[r2SCANh] TlAg16Al15Se24S8 (P1): calculated band gap E_g = 2.14 eV
[r2SCAN+rVV10] BaSr2PdBO2N (P4/nmm): calculated band gap E_g = 0.00 eV
[hybrid DFT (HSE06)] BiHf23O48 (Imm2): calculated band gap E_g = 2.21 eV
[hybrid DFT (HSE06)] Cu7Mn4InGe4Se16 (P1): calculated band gap E_g = 0.00 eV